DFT results

[r²SCAN] Ge5Si7 (#115), Al replacing Si (site 1 of 4), 1 in 28: substitution energy = 0.44 eV
[HSE] K2PbHfSe4 (P2/m): theoretical widest gap near the Fermi level = 1.176 eV, theoretical gap between filled and empty levels = 1.176 eV
[HSE] LaZnAl (P4/nmm), In substituting for Al, 1 in 8: density of states within about 0.4 eV of the Fermi level = 0.631 states/eV per atom
[MS-B86bl] Ti5Se4 (I4/m), C substituting for Se, 1 in 12: density of states within about 0.4 eV of the Fermi level = 0.764 states/eV per atom
[MACE-MPA-0 (machine-learned potential)] PtTaTe5 (#11), neutral native Ta interstitial, 28-atom cell, from the pure elements (remark: doubtful: it includes the strain energy of another functional's geometry): defect formation energy = 2.29 eV
[r²SCAN] AlScYMg (#216), neutral Y antisite on the Al site, 32-atom cell, from the pure elements: defect formation energy = 2.59 eV
[r²SCAN] Zn4FeZr (#216), Ni replacing Fe, 1 in 4: substitution energy = -0.13 eV
[r²SCAN] NbRuO4 (#166), neutral Nb antisite on the Ru site, 24-atom cell, from the pure elements: defect formation energy = -4.95 eV
[PET-OMat-S (machine-learned potential)] V2Pt2SSe7 (Pm), neutral Se vacancy (site 1 of 7), 24-atom cell, from the pure elements (remark: doubtful: it includes the strain energy of another functional's geometry): defect formation energy = 0.98 eV
[N12] AgAu8Pd2, (110)-oriented film, about 8 Å thick (on the ordered crystal's own axes): density of states within about 0.2 eV of the Fermi level = 0.284 states/eV per atom
[GGA-PBEsol] La2ZnCrO6 (R-3), (11-20) surface, 8.3 Å film: net moment = 0.20 μB per atom
[GGA-PBEsol] PdCo3Fe3 (#107): volume = 11.5 Å³ per atom
[r²SCAN] ScZr7 (Immm), (100) surface, 7.8 Å film: surface energy = 1.85 J/m²
[HSEsol] PtCu6 (R-3): density of states within about 0.2 eV of the Fermi level = 0.225 states/eV per atom
[WC] Ga4Se3Te3 (010) (#8), 8.1 Å film: theoretical smallest direct gap = 1.508 eV
[SevenNet-l3i5 (machine-learned potential)] NbMn2 (P63/mmc), (10-10) surface, 12.4 Å film: surface energy = 2.22 J/m²